Calculated properties

amorphous SiO$_{2}$ with 4.1×10¹⁴ OH/cm², reaction [C4H12NSi]* + Ru(acac)2(CO)2 → [C4H12NSi]Ru(acac)2(CO)* + CO (Ru(acac)2(CO)2 = bis(acetylacetonato)dicarbonylruthenium) at a full inhibitor layer of bis(dimethylamino)dimethylsilane (bound by SiMe2(NMe2)2 + H* → SiC4H12N* + C2H7N; 2.1 per nm²), less one molecule per cell,, 1.45 nm² cell, gas at 10 Pa
functional: transition-state theory on optB88-vdW//r2SCAN+rVV10
remark: not checked against measurements; one patch of a glass that a learned potential made; the reference layer relaxed to a lower form; the slab has a lower form; with estimated vibrations
base-10 logarithm of the per-site net rate in s⁻¹ at 150 °C, assuming no competing reactions: -17.0
base-10 logarithm of the per-site net rate in s⁻¹ at 250 °C, assuming no competing reactions: -12.5
base-10 logarithm of the per-site net rate in s⁻¹ at 350 °C, assuming no competing reactions: -11.0